Simulation summary

r²SCAN+rVV10 predicts that ScSi(001) on a GeSb2Te4(0001) substrate (remark: this method failed a lab check: work of separation) has a work of separation of 0.83 J/m2.